{"compound": "InTl2Cs3O6", "space_group": "No. 12", "method": "PBEsol", "electron effective mass m* [m0]": 0.29}
{"compound": "MnCd2Se3", "space_group": "No. 186", "method": "HSE06", "remark": "not the ground state", "electron effective mass m* [m0]": 0.12}
{"compound": "InGeS", "space_group": "R-3m", "method": "r²SCAN+rVV10", "electron effective mass m* [m0]": 0.09}
{"compound": "Cd3Be2STe4", "space_group": "No. 44", "method": "PBEsol", "electron effective mass m* [m0]": 0.13}